| formula | case | functional | remark | result |
|---|---|---|---|---|
| the reaction Ni(C2H5)Cl* + H* → NiCl* + C2H6* on Al-terminated Ni2Al3(10-11) | - | rev-vdW-DF2 | this method puts whole depositions too far uphill | reaction energy (each species adsorbed separately) 0.08 eV |
| splitting of Hf(CH₃)* into Hf* and CH₃* on Si-terminated HfSi(210), indexed with b < c < a | - | rev-vdW-DF2 | this method puts whole depositions too far uphill | reaction energy (each species adsorbed separately) 1.05 eV |
| borophosphosilicate glass (BPSG) with 3 B and 2 P atoms per 14 Si atoms (Si₂₈B₆P₄O₇₅ cell) | reaction Si-O + H2S → Si-SH + H-O of one molecule with one Si-O bond, at one 1.62 Å bond picked for a low transition state, with the attacked Si bonded to 4 O, and the leaving O to 2 Si at an angle of 144° to the bond | r2SCAN+rVV10 | this method missed its lab check on reaction energies; the glass is a bond-switching model | reaction energy (from the free gas and the empty glass, negative if favourable) 0.54 eV |
| the reaction HCOOH* → COOH* + H* on Ru(10-15) precovered with 2.4 Me-amd per nm² | 1.69 nm² cell, Me-amd: N,N'-dimethylacetamidinate | optB88-vdW//rev-vdW-DF2 | not checked against measurements | reaction energy (each species adsorbed separately) -0.96 eV |
| H-transfer step from adsorbed CH₂CHCH to the Rh(100) surface, CH₂CHCH* → CH₂CCH* + H* | - | r2SCAN+rVV10//rev-vdW-DF2 | not checked against measurements | reaction energy (each species adsorbed separately) -0.38 eV |
| reaction CuI* + H* → Cu* + HI* on Al-terminated θ-CuAl2(001) precovered with 19.2 H per nm² | 1.46 nm² cell | rev-vdW-DF2 | this method puts whole depositions too far uphill; the surface itself rearranges | reaction energy (each species adsorbed separately) 1.38 eV |
| (001)-oriented Si with an otherwise Cl-saturated 2×1 surface reconstruction | reaction F* + H* → HF(g) (recombinative desorption) at the two atoms of one dimer (Si-F and Ge-H), 2.36 nm² cell | HSE06-D3(BJ)//r2SCAN+rVV10 with a ωB97M-V cluster correction | not checked against measurements | reaction energy (to the separated products) 2.84 eV; reaction energy (to the adsorbed products, before desorption) 2.42 eV; desorption energy of the gaseous product 0.43 eV |
| chlorinated α-Al₂O₃(0001) (terminal Cl density 5.1 nm⁻², bridging OH density 5.1 nm⁻²) | reaction O-H* + InMe3 → O-InMe2* + CH4 (first ligand exchange), 1.37 nm² cell | RPBE//r2SCAN+rVV10 | not checked against measurements | reaction energy (from the separated reactants to the separated products) 0.28 eV |
| reaction H2* → 2 H* on Al-terminated Al3Ta(110) precovered with 21.5 H per nm² | 1.4 nm² cell | r2SCAN+rVV10//rev-vdW-DF2 | not checked against measurements; the layer rearranges into a higher form than its reference, and a lower one may exist; the layer is metastable; the products may have a lower form, or attract | reaction energy (each species adsorbed separately) 0.61 eV |
| elementary step MoO(OH)Br₂* → MoOBr₂* + OH* over Mo/Si-terminated MoSi₂(110) (tetragonal phase) | - | rev-vdW-DF2 | this method puts whole depositions too far uphill | reaction energy (each species adsorbed separately) 0.06 eV |
| amorphous SiO2 with 1.4 free OH per nm² | etch step (*O)2SiF2 + HF(g) + H2O(g) → (*O)SiF3 + *OH + H2O(g) (HF breaking the Si-O back bond, with H2O as the proton's relay; once the site has reacted with 1 HF), at the Si that starts bonded to F at 1.58, F at 1.58, O at 1.59 and O at 1.61 Å, whose 1.61 Å bond breaks, 1.45 nm² cell | r2SCAN+rVV10 | not checked against measurements; one patch of a glass that a learned potential made; one site of one small amorphous model; other bonds change too; the surface is metastable, as it has a lower form | reaction energy (from the separated reactants to the separated products) -0.89 eV; desorption energy of the gaseous product 0.61 eV |
| the reaction H2* → 2 H* on Al/Rh-terminated RhAl(110) precovered with 15.8 Al per nm² | 1.01 nm² cell | r2SCAN+rVV10//rev-vdW-DF2 | not checked against measurements; the surface itself rearranges | reaction energy (each species adsorbed separately) 0.03 eV |
| Al/Ru-terminated RuAl(110): AlH₂(N(CH₃)₃)* -> AlH(N(CH₃)₃)* + H* | - | optB88-vdW//rev-vdW-DF2 | this method puts whole depositions too far uphill | reaction energy (each species adsorbed separately) -0.03 eV |
| Ge(001)-(2×1) with all other surface sites capped by H | reaction GeCl3* + H* → GeCl2* + HCl(g) (elimination from an adsorbed fragment; the group's Cl leaves with the other site's H) at neighbouring atoms of two dimers in one row (Ge-GeCl3 and Ge-H), 2.56 nm² cell | r2SCAN+rVV10 | not checked against measurements; the path's product lies well above the lowest | reaction energy (to the separated products) 2.30 eV; reaction energy (to the adsorbed products, before desorption) 2.04 eV; desorption energy of the gaseous product 0.26 eV |
| the reaction COOH* → CO2* + H* on Si/Ti-terminated C54-TiSi2(131) (axes a < b < c) | - | r2SCAN+rVV10//rev-vdW-DF2 | not checked against measurements | reaction energy (each species adsorbed separately) -0.54 eV |
| reaction Zr(N(CH3)2)(Cp)* → Zr(Cp)* + N(CH3)2* on Al-terminated D023-ZrAl3(110) | - | rev-vdW-DF2 | this method puts whole depositions too far uphill | reaction energy (each species adsorbed separately) -0.37 eV |
| reaction Cu(hfac)(cod)* + H* → Cu(cod)* + Hhfac* on Al/Cu-terminated η2-CuAl(001) (axes b < c < a) | Hhfac: hexafluoroacetylacetone (enol), cod: 1,5-cyclooctadiene, hfac: hexafluoroacetylacetonate | RPBE//rev-vdW-DF2 | this method puts whole depositions too far uphill; an adsorbed state has a lower form, perhaps behind a barrier | reaction energy (each species adsorbed separately) -0.17 eV |
| surface step SiCl₃OH* → SiCl₃* + OH* on Si-terminated tetragonal WSi₂(112) with a preadsorbed O coverage of 12.9 nm⁻² | 1.24 nm² cell | RPBE//rev-vdW-DF2 | not checked against measurements; the surface itself rearranges; it may split as it lands; the layer rearranges into a higher form than its reference, and a lower one may exist; may include a further rebuilding of the surface | reaction energy (each species adsorbed separately) 0.07 eV |
| reaction Ti(CH3)2Cp2* → Ti(CH3)2(Cp)* + (Cp)* on N/Ti-terminated TiN(100) | - | RPBE//rev-vdW-DF2 | this method puts whole depositions too far uphill | reaction energy (each species adsorbed separately) -0.09 eV |
| vitreous LaAlO₃ | reaction La-O + HCl → La-Cl + H-O of one molecule with one La-O bond, lowest found in a search over such bonds | rev-vdW-DF2 on r2SCAN+rVV10 geometries | the same calculation in r2SCAN+rVV10 missed its lab check on reaction energies; a learned potential made the glass; the search is unsure in glasses with a metal | reaction energy (from the free gas and the empty glass, negative if favourable) -1.36 eV |
| a-InGaZnO₄ (6.9 OH/nm²) | reaction O-H* + ZrCl4 → O-ZrCl3* + HCl (first ligand exchange), 1.16 nm² cell | rev-vdW-DF2//r2SCAN+rVV10 | not checked against measurements; one patch of a glass that a learned potential made | reaction energy (from the separated reactants to the separated products, at the best site found) -1.19 eV |
| the reaction TiCpCl3* + Si* → TiCpCl2* + SiCl* on Si-terminated TiSi(210) (axes b < c < a) | - | rev-vdW-DF2 | this method puts whole depositions too far uphill | reaction energy (each species adsorbed separately) -0.27 eV |
| hydroxylated tetragonal SrTiO₃(001), SrO termination, with 3.3 and 3.3 nm⁻² of two-Sr-bridging and lattice OH, respectively | etch step *Sr + *OH + HF(g) + HF(g) → *Sr-F + HF(g) + H2O(g) (HF turning OH into H2O, with a second HF as the proton's relay, with its F going to Sr), 1.21 nm² cell | RPBE//r2SCAN+rVV10 | not checked against measurements; the surface is metastable, as it has a lower form | reaction energy (from the separated reactants to the separated products, at the best site found) -0.82 eV |
| reaction Hf(CH3)(NH3)Cp2* → Hf(CH3)(NH2)Cp2* + H* on Hf/N-terminated HfN(100) | - | r2SCAN+rVV10//rev-vdW-DF2 | this method puts whole depositions too far uphill | reaction energy (each species adsorbed separately) -2.48 eV |